Compound & Space group & System & Theory & Specific surface energy [J m-2] \\
\hline
PtLa$_{2}$O$_{2}$ & I4/mmm & (103)-oriented surface, outermost layer O, subsurface La & r2SCAN & 0.68 \\